First-principles data

Formula; Space group; Theory; Mean Bader basin volume (Ca) [Å³]; Mean Bader basin volume (Ni) [Å³]; Mean Bader basin volume (Cu) [Å³]
Ca2NiCu; Amm2; r2SCAN meta-GGA; 15.9; 29.7; 28.6